Simulation summary

Crystal & Symmetry & System & Functional & Remark & Result \\
\hline
S grain-boundary diffusion in fcc Ir along the Σ5 (310)[001] symmetric tilt boundary & - & - & RPBE & the same calculation in r2SCAN missed its lab check & [001] diffusion activation energy, migration plus any defect formation 1.23 eV; [13̄0] diffusion activation energy, migration plus any defect formation 1.20 eV; activation energy in the easiest direction minus the bulk value -1.42 eV; Qgb,min − Q_bulk + E_seg -3.22 eV \\
3C-SiC & F-43m & Ni on Si's site, 3C polytype, charge +1, spin 1/2, about C3v symmetry, nucleus: Si with 4 C at 1.88 to 1.89 Å, 3.07 Å from the atom with the most spin, mean of 3 alike & DFT-HSE06 & - & integrated spin magnetization in the atom's Voronoi volume 0.007 electrons; s-projected spin magnetization within the atom's PAW sphere -0.001 electrons; PAW-sphere p spin population of the atom -0.004 electrons; Nd↑ − Nd↓ in the atom's PAW sphere 0.006 electrons \\
m-hafnium dioxide & - & O-site N complexed with Hf-site Ba (NO–BaHf), charge +2, spin 1/2, on the O site with 3 Hf at a mean 2.08 Å, about C1 symmetry, nucleus: Hf with 6 O at 2.00 to 2.22 Å, 3.26 Å from the atom with the most spin & DFT-HSE06 & the isotropic part lacks core polarization & Hf-177 isotropic HFCC 6.32 MHz; dipolar ¹⁷⁷Hf hyperfine coupling constant T (A∥ = a_iso + 2T) 1.28 MHz \\
α-gallia & - & Ag at an interstitial site (Agᵢ) & DFT-HSE06 & - & dNN(Ag–O) at q = +3 2.03 Å; dNN(Ag–O) at q = +2 2.10 Å; dNN(Ag–O) at q = +1 2.19 Å \\